DFT results

compound  space group  functional  result
Ga3Hf6Ge7Te2  I-4m2  r2SCAN+rVV10  density 10.11 g cm⁻³; E_compound − E_competing phases 18 meV/atom; cohesive energy of the solid 5.20 eV atom⁻¹; density of states at the Fermi level 0.30 per eV per atom
Cu2GaAlO4 (copper gallium aluminum oxide)  C2/m  r²SCAN  density 5.73 g cm⁻³; E_compound − E_competing phases 9 meV/atom; cohesive energy of the solid 5.07 eV atom⁻¹
Y3Sc2Ga3O12  Ibca  HSE06  computed minimum vertical gap between the valence and conduction bands 5.82 eV
Li4BrCl3  Pm-3m  r²SCAN  incompressibility 33 GPa
Mg6Zr2C  R-3m  r²SCAN  density 2.95 g cm⁻³; E_compound − E_competing phases 10 meV/atom; cohesive energy of the solid 3.49 eV atom⁻¹; density of states at the Fermi level 0.46 per eV per atom
Pd7Se4 (palladium selenide)  P-43m  HSE06  volume per atom 19 Å^3/atom
FeIr2Be  Fm-3m  r²SCAN  incompressibility 267 GPa
Th2B2O7  P-1  HSE06  E_f -3.3 eV atom⁻¹